Within r2SCAN, delta-TaN [No. 225] is found to have a unscreened plasma energy of free electrons of 10.99 eV, a lowest plasmon of 17.70 eV, a plasmonic quality −ε1/ε2 at 633 nm of 4.9, a sunlight absorbed by an opaque piece of 7 %, a daylight through a 10 nm film of 27 % and a mean interband ε2 from 800 to 2500 nm of 15.
Within r2SCAN, monoclinic PtRhTi2 [No. 12] is found to have a calculated band gap with spin-orbit coupling of 0.00 eV.
Within r²SCAN shifted to the HSE06 gap, monoclinic GaTaP2O12S [No. 9] is found to have an onset of direct absorption at 1 per μm of 5.26 eV, a calculated onset above band gap of 0.08 eV, an onset of direct absorption at 10 per μm of 5.54 eV, a direct absorption at 589 nm of 0.00 per μm and an efficiency of an ideal solar cell 0.5 μm thick by direct absorption of 0.0 %.
monoclinic InAg2Sr8 [No. 12] was studied in r2SCAN, where its field gradient Vzz (Ag) equals -1.98 ×10²¹ V/m², its field gradient's asymmetry (Ag) equals 0.24, its field gradient Vzz (In) equals 1.38 ×10²¹ V/m², its field gradient's asymmetry (In) equals 0.06, its quadrupole coupling size (In) equals 25.7 MHz and its highest NQR line (In) equals 4.28 MHz.
Within r2SCAN, Ag8Zn4Ga [C2/m] is found to have an electrons per atom (filled shells, Ga 4p) of 3.0 and a band centre from the Fermi level (filled shells, Ga 4p) of -3.36 eV.
Within r2SCAN, cubic CuCo6La12 [No. 204] is found to have a volume of 27.2 Å³ per atom.
SrYCuTeSe2 [Cmcm] was studied in r²SCAN+rVV10, where its field gradient Vzz (Se) equals 9.00 ×10²¹ V/m² and its field gradient's asymmetry (Se) equals 0.25.
B2 AuZn [Pm-3m] was studied in r2SCAN, where its electrons per atom (filled shells, Au 5d) equals 9.8, its band centre from the Fermi level (filled shells, Au 5d) equals -5.15 eV, its electrons per atom (filled shells, Zn 3d) equals 10 and its band centre from the Fermi level (filled shells, Zn 3d) equals -7.93 eV.
RbAgYF5 [C2/c] was studied in r2SCAN, where its r2SCAN gap without the coupling equals 3.36 eV.
Within r2SCAN, rhombohedral Zn16RuLa2 [No. 160] is found to have a states at the Fermi level per eV per atom of its element (La 5d) of 1.07, a states at the Fermi level per eV per atom of its element (La 4f) of 0.10, a states at the Fermi level per eV per atom of its element (Ru 4d) of 1.10 and a states at the Fermi level per eV per atom of its element (Zn 3d) of 0.010.
Within r²SCAN+rVV10, tetragonal K2Cs2OCl2 [No. 139] is found to have a hole mass (in the ab plane) of 1.3 m_e.
ZrRhCu [Imm2] was studied in r2SCAN, where its interband ε2 (3 eV) equals 20 and its interband ε2 (5 eV) equals 13.